## PbSe (100)/AlN (10-10) heterojunction
r²SCAN+rVV10 with HSE06 band edges results
remark: this method missed its lab check
conduction band lineup (PbSe measured from AlN): -3.31 eV

## Bi2O2S (110)/Ge2Sb2Te5 (0001) heterojunction
r²SCAN+rVV10 with HSE06 band edges results
conduction band lineup (Bi2O2S measured from Ge2Sb2Te5): 0.44 eV

## KSnAs (10-10)/CsPbCl3 (100) heterojunction
r²SCAN+rVV10 with HSE06 band edges results
remark: this method missed its lab check
conduction band lineup (KSnAs measured from CsPbCl3): 0.46 eV

## I-42d AgAlSe2(101) on I-42d MgGeAs2(101), fit 2
r²SCAN+rVV10 with dielectric-dependent hybrid r²SCAN band edges results
remark: this method missed its lab check
conduction band lineup (AgAlSe2 measured from MgGeAs2): 0.12 eV

## Fm-3m PbSe(110) on P42/nmc ZrO2(100)
r²SCAN+rVV10 with HSE06 band edges results
remark: this method missed its lab check
conduction band lineup (PbSe measured from ZrO2): -2.49 eV

## Si (111)/Pb3O4 (110) heterojunction
r²SCAN+rVV10 with HSE06 band edges results
remark: this method missed its lab check
conduction band lineup (Si measured from Pb3O4): -0.39 eV

## XeF3 (010)/PbSe (100) heterojunction
r²SCAN+rVV10 with HSE06 band edges results
remark: this method missed its lab check
conduction band lineup (XeF3 measured from PbSe): 2.27 eV

## InSe (0001) (P-6m2)/Bi2O2S (021) heterojunction
r²SCAN+rVV10 with HSE06 band edges results
remark: this method missed its lab check
conduction band lineup (InSe measured from Bi2O2S): -0.42 eV

## orthorhombic BaTiO3 (100)/Bi2O2S (011) heterojunction
r²SCAN+rVV10 with HSE06 band edges results
remark: this method missed its lab check
conduction band lineup (BaTiO3 measured from Bi2O2S): 1.25 eV

## cubic CdS (110)/Bi2O2Se (103) heterojunction
r²SCAN+rVV10 with HSE06 band edges results
remark: this method missed its lab check
conduction band lineup (CdS measured from Bi2O2Se): 0.58 eV

## PbS (100)/BaZrN2 (001) heterojunction
r²SCAN+rVV10 with HSE06 band edges results
remark: this method missed its lab check
conduction band lineup (PbS measured from BaZrN2): -0.69 eV

## ZnTe (110)/Bi2Sn2O7 (110) heterojunction
r²SCAN+rVV10 with HSE06 band edges results
remark: this method missed its lab check
conduction band lineup (ZnTe measured from Bi2Sn2O7): 1.53 eV

## AlAs (111)A/BiF3 (101) heterojunction
r²SCAN+rVV10 with HSE06 band edges results
remark: this method missed its lab check
conduction band lineup (AlAs measured from BiF3): 0.03 eV

## PbClF (001)/PrOI (001) heterojunction
r²SCAN+rVV10 with HSE06 band edges results
remark: 4f levels left out; this method missed its lab check
conduction band lineup (PbClF measured from PrOI): -1.01 eV

## PbSe (100)/Ag2BaGeS4 (001) heterojunction
r²SCAN+rVV10 with HSE06 band edges results
remark: this method missed its lab check
conduction band lineup (PbSe measured from Ag2BaGeS4): -0.94 eV

## Pbam Bi2Al4O9(010) on P-43m Cu3NbS4(110)
r²SCAN+rVV10 with HSE06 band edges results
remark: this method missed its lab check
conduction band lineup (Bi2Al4O9 measured from Cu3NbS4): -0.37 eV

## Ia-3 Dy2O3(110) on I23 Bi12GeO20(110)
r²SCAN+rVV10 with HSE06 band edges results
remark: 4f levels left out; this method missed its lab check
conduction band lineup (Dy2O3 measured from Bi12GeO20): 2.05 eV

## Ba2BiSbO6 (10-11)/AlP (110) heterojunction
r²SCAN+rVV10 with HSE06 band edges results
remark: this method missed its lab check
conduction band lineup (Ba2BiSbO6 measured from AlP): 0.67 eV

## Bi2Se3O10 (11-1)/TiO2 (100) (P42/mnm) heterojunction
r²SCAN+rVV10 with HSE06 band edges results
remark: this method missed its lab check
conduction band lineup (Bi2Se3O10 measured from TiO2): 1.40 eV

## Fm-3m PbS(111) on C2221 Y3TaO7(110)
r²SCAN+rVV10 with HSE06 band edges results
remark: this method missed its lab check
conduction band lineup (PbS measured from Y3TaO7): -2.51 eV

## Ba2BiSbO6 (11-20)/PtAs2 (110) heterojunction
r²SCAN+rVV10 with HSE06 band edges results
remark: this method missed its lab check
conduction band lineup (Ba2BiSbO6 measured from PtAs2): 0.97 eV

## R-3m Bi2Te2Se(0001) on Pnma MoO3(100)
r²SCAN+rVV10 with HSE06 band edges results
remark: this method missed its lab check
conduction band lineup (Bi2Te2Se measured from MoO3): 0.02 eV

## BaCO3 (101)/Bi4Ge3O12 (100) heterojunction
r²SCAN+rVV10 with HSE06 band edges results
remark: this method missed its lab check
conduction band lineup (BaCO3 measured from Bi4Ge3O12): 2.18 eV

## AgAlS2 (101)/ZnSiAs2 (101) heterojunction
HSE06 hybrid DFT results
remark: this method missed its lab check
conduction band lineup (AgAlS2 measured from ZnSiAs2): 0.48 eV